Calculated properties

Within r²SCAN, Ir$_{2}$Ni$_{2}$GeSi (P4mm, No. 99) is found to have an electronic density of states near the Fermi level (within about 0.2 eV) of 0.840 states/eV per atom. ScKTe2 (R3m) was studied in r²SCAN, where its average volume per atom equals 36.0 Å^3/atom. Within r²SCAN, Ca5MgSe6 (Cm) is found to have a static ε$_{r}$ of 6.2. Within TASK, CaMgGe (F-43m, No. 216) is found to have a hole effective mass m$_{h}$* harmonically averaged over directions of 0.969 m0. Within r²SCAN, Ta$_{4}$Rh$_{3}$Au (I4/mmm, No. 139) is found to have a formation energy from the elements of -0.38 eV/atom. HfTa$_{3}$CN$_{3}$ (P3m1, No. 156) was studied in GGA-PBEsol, where its min. optical phonon freq. at Γ (imag. as negative) equals 78.94 cm^-1, its phonon resistivity ρ$_{ph}$ perpendicular to c at room temperature equals 44.81 uOhm cm, its c-axis electron-phonon resistivity at room temperature equals 27.93 uOhm cm, its λ equals 0.661 and its average distance an electron travels between collisions at room temperature equals 4.213 nm. Within GGA-PBEsol, Hg2Zn3S2Te3 (Imm2) (-1% uniaxial strain along [100]) is found to have an average volume per atom of 26.5 Å^3/atom. Within GGA-PBEsol, TiGaAl (P-6m2) (on the lattice of ScGaAl) is found to have a bulk resistivity × MFP, basal plane of 20.31 10⁻¹⁶ Ω m² and a ρλ product along [001] of 7.429 10⁻¹⁶ Ω m². TaW$_{3}$ (Cmcm, No. 63) was studied in GGA-PBEsol (remark: without LO-TO splitting), where its maximum zone-center phonon frequency (no LO-TO splitting) equals 216 cm^-1. AlBiO$_{3}$ (C2/m, No. 12) was studied in GGA-PBEsol, where its maximum phonon frequency at Γ (simulation cell) equals 638.2 cm^-1. Within MS1, Ga$_{3}$AlAs$_{2}$P$_{2}$ (Cmm2, No. 35) is found to have an average volume per atom of 21.8 Å^3/atom. L10 VPt ((100) in-plane biaxial strain of +4.5%, no out-of-plane cell relaxation) was studied in PET-OMat-S (machine-learned potential) (remark: without LO-TO splitting), where its maximum zone-center phonon frequency (no LO-TO splitting) equals 159 cm^-1. Zr$_{2}$AgAl (P4/mmm, No. 123) was studied in PET-MAD-S 1.6 (machine-learned potential), where its min. optical phonon freq. at Γ (imag. as negative) equals 110.3 cm^-1. Within GGA-PBEsol, Pb4SSe2Te (P4mm) (remark: doubtful) is found to have a conduction-band effective mass of 0.28 m0. Within HSE, La4SeS3F4 (Fmm2) is found to have a calculated bandgap energy of 2.45 eV. SrCdSn (P6$_{3}$mc, No. 186) was studied in GGA-PBEsol, where its formation energy from the elements equals -0.58 eV/atom.